Interstitial Te in Pr2O2Te in I4/mmm (in the growth that favours it most) was studied in r2SCAN with HSE06 band edges (remark: further charges may be stable), where its midgap formation energy equals 1.98 eV.